| crystal | case | theory | remark | ⁷¹Ga quadrupolar coupling constant C_Q [MHz] |
|---|---|---|---|---|
| amorphous Ga-Zn oxide (Ga:Zn = 1:2) | Ga atom (bonded to 5 O; 3.47 Å from the defect) at an O vacancy (charge 0; the missing O was bonded to 1 Ga and 2 Zn; nearest metals Ga at 1.5 Å, Zn at 1.5 Å, Zn at 2.1 Å, Ga at 3.2 Å and Zn at 3.4 Å) | LAK on r2SCAN geometries | such values missed their lab check; a learned potential made the glass | 26.3 |